crystal & system & theory & remark & infrared intensity (per cell, field normal to the surface) [km/mol] \\
\hline
a-SiO₂ (4.1 OH/nm²) & band of the symmetric C-H stretch of CH3 bonded to N (4 modes per cell) at the reacting site before the step O-H* + O-Hf(C5H5)(NMe2)2* → (O)2Hf(C5H5)(NMe2)* + HNMe2 (earlier: HfCp(NMe2)3 binds at O-H and loses NMe2 as HNMe2), in-plane cell area of 1.5 nm² & r²SCAN+rVV10 & not checked against measurements; one small patch, and a learned potential made the glass & 200 \\
clean Si(111)-2×2 with adatoms & band of the scissor of BH2 bonded to Si (one mode per cell) at the reacting site after the step BH3(g) → BH2* + H* (at an adatom and the nearest rest atom (bare Si and bare Si)), 1.5 nm² cell & r²SCAN+rVV10 & not checked against measurements; this method's intensities are noisy on Si and Ge, and weak ones by twofold or more; the product may have lower forms & 6.0 \\